Compound & Symmetry & System & Theory & Remark & Result \\
\hline
orthorhombic Au2ClI & #38 & - & DFT-LDA & - & DOS within ~0.2 eV of EF 0.158 states/eV per atom; mean carrier speed at the Fermi energy 4.766 10⁵ m/s \\
Nb3B4 & Immm & -3% biaxial strain in the (001) plane & r²SCAN & - & DOS within ~0.2 eV of EF 0.272 states/eV per atom \\
rhombohedral W-Cu compound WCu & #166 & in the unit cell of WNi & GGA-PBEsol & - & DOS within ~0.2 eV of EF 0.616 states/eV per atom; mean carrier speed at the Fermi energy 5.660 10⁵ m/s \\
orthorhombic Sn3SiGe2 & #44 & (001)-plane biaxial strain: +2%, cell clamped out of plane & GGA-PBE & doubtful & DOS within ~0.2 eV of EF 0.122 states/eV per atom \\
rhombohedral Cd-Al compound CdAl & #166 & - & GGA-PBE & - & DOS within ~0.2 eV of EF 0.359 states/eV per atom \\
Pd3Ni3GeSi2 & P-6 & +2.4% biaxial strain in the (0001) plane & GGA-PBEsol & - & DOS within ~0.2 eV of EF 0.241 states/eV per atom; ΔE vs. the undeformed cell 7.032 meV per atom; ⟨σ∥⟩ (tension positive) 3.399 GPa \\
tetragonal CuSiP2 & #122 & (001)-plane biaxial strain: -1.2% & GGA-PBE & - & DOS within ~0.2 eV of EF 0.556 states/eV per atom; ΔE vs. the undeformed cell 1.806 meV per atom; ⟨σ∥⟩ (tension positive) -1.256 GPa \\
tetragonal BaAl2SnO6 (barium aluminum tin oxide) & #123 & - & GGA-PBE & - & DOS within ~0.2 eV of EF 0.255 states/eV per atom \\
trigonal TaNb3P4 (tantalum niobium phosphide) & #156 & - & r²SCAN & doubtful & DOS within ~0.2 eV of EF 0.406 states/eV per atom \\
CrB & Cmcm & +1% uniaxial strain along [010] & WC & - & DOS within ~0.2 eV of EF 0.677 states/eV per atom; mean carrier speed at the Fermi energy 3.362 10⁵ m/s \\
Ga2Al2N3As & Pm & +2% uniaxial strain along [100] & r²SCAN & - & DOS within ~0.2 eV of EF 0.052 states/eV per atom \\
hexagonal ZnGeN2 & #187 & - & rVV10 & - & DOS within ~0.2 eV of EF 0.439 states/eV per atom; mean carrier speed at the Fermi energy 3.233 10⁵ m/s \\